crystal, symmetry, method, transverse sound velocity vt of the polycrystalline aggregate [km/s], ΘD (elastic) [K]
Y4Ga2Sn3Ge, Cm, MACE-MPA-0 (machine-learned potential), 2.299, 261.0